Compound; Symmetry; Theory; Result
TlPuO(AsO4); C2/c; r2SCAN; "DOS effective mass m_d* of the conduction band 8.1 m₀; effective DOS N_c (T = 300 K) 5.8e+20 per cm³; spacing of the two lowest conduction bands in the spin channel of the CBM 0.13 eV; energy offset to the CBM of the other spin channel 1.36 eV; valence-band hole effective mass 6.1 m₀; valence-band density-of-states effective mass 11 m₀"
CsTlCeCl6; P-31c; r²SCAN+rVV10; "DOS effective mass m_d* of the conduction band 38 m₀; effective DOS N_c (T = 300 K) 5.8e+21 per cm³; energy offset of the second conduction band from the first 0.00 eV; valence-band hole effective mass 27 m₀; valence-band density-of-states effective mass 22 m₀; effective density of states at the valence band edge at 300 K 2.7e+21 per cm³"
C12H10O16Tb2; P-1; r²SCAN+rVV10; "DOS effective mass m_d* of the conduction band 6.8 m₀; effective DOS N_c (T = 300 K) 4.4e+20 per cm³; energy offset of the second conduction band from the first 0.15 eV; valence-band hole effective mass 4.5 m₀; valence-band density-of-states effective mass 7.3 m₀; effective density of states at the valence band edge at 300 K 5e+20 per cm³"
ordered Ba0.8Ca0.2Cl2; R-3m; r²SCAN+rVV10; "DOS effective mass m_d* of the conduction band 2.1 m₀; effective DOS N_c (T = 300 K) 7.7e+19 per cm³; energy offset of the second conduction band from the first 0.05 eV; valence-band hole effective mass 6.4 m₀; valence-band density-of-states effective mass 11 m₀; effective density of states at the valence band edge at 300 K 8.6e+20 per cm³"
CsAgSiF6; P312; r2SCAN; "DOS effective mass m_d* of the conduction band 0.69 m₀; effective DOS N_c (T = 300 K) 1.4e+19 per cm³; energy offset of the second conduction band from the first 3.12 eV; valence-band hole effective mass 29 m₀; valence-band density-of-states effective mass 30 m₀; effective density of states at the valence band edge at 300 K 4.2e+21 per cm³"
AgZrO(PO4); C2/c; r2SCAN; "DOS effective mass m_d* of the conduction band 0.57 m₀; effective DOS N_c (T = 300 K) 1.1e+19 per cm³; energy offset of the second conduction band from the first 0.32 eV; valence-band hole effective mass 11 m₀; valence-band density-of-states effective mass 13 m₀; effective density of states at the valence band edge at 300 K 1.1e+21 per cm³"
MgFeTiO4; P41; r²SCAN+U; "DOS effective mass m_d* of the conduction band 1.0 m₀; effective DOS N_c (T = 300 K) 2.6e+19 per cm³; spacing of the two lowest conduction bands in the spin channel of the CBM 0.10 eV; energy offset to the CBM of the other spin channel 0.40 eV; valence-band hole effective mass 26 m₀; valence-band density-of-states effective mass 15 m₀"
K2TcBrCl5; I4mm; r²SCAN+rVV10; "DOS effective mass m_d* of the conduction band 3.1 m₀; effective DOS N_c (T = 300 K) 1.4e+20 per cm³; spacing of the two lowest conduction bands in the spin channel of the CBM 0.09 eV; valence-band hole effective mass 2.2 m₀; valence-band density-of-states effective mass 3.4 m₀; effective density of states at the valence band edge at 300 K 1.6e+20 per cm³"
hexagonal K3Bi; P63/mmc; r²SCAN+rVV10; "DOS effective mass m_d* of the conduction band 0.11 m₀; effective DOS N_c (T = 300 K) 9.5e+17 per cm³; energy offset of the second conduction band from the first 1.90 eV; valence-band hole effective mass 4.1 m₀; valence-band density-of-states effective mass 27 m₀; effective density of states at the valence band edge at 300 K 3.5e+21 per cm³"
Ba2ZnSbP; P21/m; r²SCAN+rVV10; "DOS effective mass m_d* of the conduction band 1.8 m₀; effective DOS N_c (T = 300 K) 6.1e+19 per cm³; energy offset of the second conduction band from the first 0.00 eV; valence-band hole effective mass 0.26 m₀; valence-band density-of-states effective mass 0.46 m₀; effective density of states at the valence band edge at 300 K 7.9e+18 per cm³"
MnAl2Te4; I-42m; r²SCAN+rVV10; "DOS effective mass m_d* of the conduction band 0.66 m₀; effective DOS N_c (T = 300 K) 1.3e+19 per cm³; spacing of the two lowest conduction bands in the spin channel of the CBM 0.43 eV; valence-band hole effective mass 1.0 m₀; valence-band density-of-states effective mass 2.4 m₀; effective density of states at the valence band edge at 300 K 9.1e+19 per cm³"
AcPuZrO6; P-31c; r2SCAN; "DOS effective mass m_d* of the conduction band 26 m₀; effective DOS N_c (T = 300 K) 3.4e+21 per cm³; spacing of the two lowest conduction bands in the spin channel of the CBM 0.00 eV; valence-band hole effective mass 21 m₀; valence-band density-of-states effective mass 12 m₀; effective density of states at the valence band edge at 300 K 1e+21 per cm³"